the study of a defect (r²SCAN+rVV10, against HSE06's band edges) gives the Co interstitial (Coᵢ) in ordered Sb₂Se₂.₆₂₅S₀.₃₇₅ (P1̄) a defect formation energy E_f (EF at midgap, most favorable chemical potentials) of 1.26 eV and an interstitial E_f at EF = Eg/2 (elemental chemical potential) of 0.60 eV.
the study of a defect (r²SCAN+rVV10, against HSE06's band edges) predicts that Sn on Sb's site in In4Sb3As (P-43m) has a defect formation energy E_f (EF at midgap, most favorable chemical potentials) of 0.57 eV.
the study of a defect (r²SCAN, against HSE06's band edges, with one trapped carrier's self-interaction removed) gives In on Zr's site in Pb8Zr5Ti3O24 (Pm) a defect formation energy E_f (EF at midgap, most favorable chemical potentials) of -0.10 eV.
the study of a defect (r²SCAN+rVV10, against HSE06's band edges) predicts that interstitial Li in AgIn3As2Te2 (P-4m2) has a defect formation energy E_f (EF at midgap, most favorable chemical potentials) of 0.39 eV and an interstitial E_f at EF = Eg/2 (elemental chemical potential) of -1.28 eV.
the study of a defect (r²SCAN, against HSE06's band edges) gives the Se interstitial (Seᵢ) in BeZnSi₂P₄ (I4̄) a defect formation energy E_f (EF at midgap, most favorable chemical potentials) of 3.80 eV and an interstitial E_f at EF = Eg/2 (elemental chemical potential) of 3.24 eV.
the study of a defect (r²SCAN, against HSE06's band edges) gives the H interstitial (Hᵢ) in SrMg₂P₂ (P3̄m1) a defect formation energy E_f (EF at midgap, most favorable chemical potentials) of 1.53 eV.
the study of a defect (r²SCAN, against HSE06's band edges) gives a Bi substitutional on Zr (Bi_Zr) in Pb₅Zr₃Ti₂O₁₅ (Cm) a defect formation energy E_f (EF at midgap, most favorable chemical potentials) of 0.74 eV.
the study of a defect (r²SCAN+rVV10, against HSE06's band edges) gives Cl vacancy in Ac(CN2)Cl (P21/m) a defect formation energy E_f (EF at midgap, most favorable chemical potentials) of 0.37 eV.
the study of a defect (r²SCAN+rVV10, against HSE06's band edges) predicts that the Se interstitial (Seᵢ) in CuAu-ordered In₀.₅Ga₀.₅Sb has a defect formation energy E_f (EF at midgap, most favorable chemical potentials) of 1.68 eV and an interstitial E_f at EF = Eg/2 (elemental chemical potential) of 0.74 eV.
the study of a defect (r²SCAN, against HSE06's band edges) predicts that a Li substitutional on Mg (Li_Mg) in MgGeAs₂ (I4̄2d) has a defect formation energy E_f (EF at midgap, most favorable chemical potentials) of 0.51 eV.
the study of a defect (r²SCAN+rVV10, against HSE06's band edges) gives a P substitutional on S (P_S) in KNaS₃ (Cmc2₁) a defect formation energy E_f (EF at midgap, most favorable chemical potentials) of 2.23 eV.
the study of a defect (r²SCAN+rVV10, against HSE06's band edges) predicts that a Ge substitutional on Te (Ge_Te) in ordered MgTe₀.₅Se₀.₅ (R3m) has a defect formation energy E_f (EF at midgap, most favorable chemical potentials) of 2.19 eV.